Simulation summary

When the ligand transfer F* + TiCl4 → Cl* + TiFCl3, which hands Cl to the added Zr atom (originally bonded to 6 F) on β-ZrF4(100) + 1 ZrF4 unit (1.54 nm^2 surface supercell) is calculated with r2SCAN+rVV10, the new chlorine–zirconium bond length in the product is 2.33 Å.